At the r²SCAN level, a complex of a missing Sb atom and Be incorporated on the Ga sublattice in GaSb (charge state +2, C_3v symmetry) shows a mean bond length d_Be–Sb from the defect Be to its 3 nearest Sb atoms (64-atom host supercell, 1×1×1 k-mesh) of 2.415 Å and a net μ_spin of 0 Bohr magnetons.